First-principles data

Hf0.5Zr0.5O2 in the polar orthorhombic Pca2_1 structure doped with Si at 3.12% of cation sites and containing uncompensated O vacancies at 1.56% of O sites, fully relaxed, one Zr16Hf15SiO63 special quasirandom structure (SQS), single-domain, x_1 along the long axis and x_3 along P, with P referenced to fluorite by DFT (r2SCAN) (remark: not checked against measurements) -> elastic stiffness C11 338 GPa, elastic stiffness C22 371 GPa, elastic stiffness C33 374 GPa, elastic stiffness C23 121 GPa, elastic stiffness C13 97 GPa, elastic stiffness C12 123 GPa
B and Lu co-doped wurtzite AlN (8.33% and 8.33% of cation sites, respectively), zero pressure, one Al40B4Lu4N48 SQS, single-domain state by DFT-LDA (remark: not checked against measurements) -> elastic stiffness C11 353 GPa, elastic stiffness C12 141 GPa, elastic stiffness C13 128 GPa, elastic stiffness C33 332 GPa, elastic stiffness C44 104 GPa
wurtzite AlN alloyed with B at 8.33% of cation sites, where B-containing and B-free basal cation planes alternate, monodomain state, Al44B4N48 cell at its equilibrium lattice parameters by DFT (r2SCAN) (remark: not checked against measurements) -> elastic stiffness C11 419 GPa, elastic stiffness C12 142 GPa, elastic stiffness C13 110 GPa, elastic stiffness C33 398 GPa, elastic stiffness C44 128 GPa
wurtzite ZnO with Mg on 33.3% of the cation sites, (0001) film at +3% biaxial strain, one quasi-random Zn32Mg16O48 cell, single domain by DFT (r2SCAN) (remark: not checked against measurements) -> elastic stiffness C11 195 GPa, elastic stiffness C12 106 GPa, elastic stiffness C13 102 GPa, elastic stiffness C33 121 GPa, elastic stiffness C44 53 GPa